crystal; symmetry; functional; magnetic moment [μB/atom]
CrMnNi2; I4/mmm; r²SCAN; 0.00
Mn7B3; P6_3mc; r²SCAN; 0.73
Sc2PuI6; C2/m; r2SCAN+rVV10; 0.00
CuCd(AsO4)(OH); Pnma; r2SCAN+U; 0.00
CuFeCrO4; P4_122; r2SCAN+U; 0.79
FeCoRhGa; F-43m; r²SCAN; 1.25
Li7Fe5O12; C2; r2SCAN+U; 0.00
Ce(OH)2Cl; P2_1/m; r2SCAN+U; 0.17
NaAg2CrBr6; R3; r2SCAN+U+rVV10; 0.30
EuNiN; P42/mmc; r²SCAN; 2.00
Y6Ag2N; P21/c; r²SCAN; 0.00
C12H10MnN4O10; C2/c; r2SCAN+rVV10; 0.00